First-principles data

Compound	Space group	Case	Theory	Remark	Result
Co3Cu3Cd2N2	P-4m2	-	revPBE	-	density of electronic states g(E) within roughly 0.4 eV on either side of the Fermi level 0.599 states/eV per atom; spin polarization near the Fermi level -46.05 %; max. atomic spin moment m$_{s}$ 1.008 μ_B
PdNi$_{2}$	P$\bar{3}$m1, no. 164	Co incorporated on the Pd sublattice, dopant: Co, 25%	DFT (PBEsol)	doubtful	density of electronic states g(E) within roughly 0.4 eV on either side of the Fermi level 1.464 states/eV per atom; net spin magnetisation per cell 7.793 μ_B; max. atomic spin moment m$_{s}$ 1.788 μ_B